Calculated properties

Calculations on a Zn atom (bonded to 3 O; to 4 O without the defect; 2.65 Å from the defect) at an O vacancy (charge 0; the missing O was bonded to 1 In, 1 Ga and 1 Zn; nearest metals In at 1.6 Å, Ga at 1.6 Å, Zn at 2.7 Å, Zn at 3.1 Å and Ga at 3.4 Å) in InGaZnO4 in the amorphous phase with LAK on r2SCAN geometries (remark: such values missed their lab check; a learned potential made the glass) yield a C_Q (e²qQ/h) of ⁶⁷Zn of 42.6 MHz.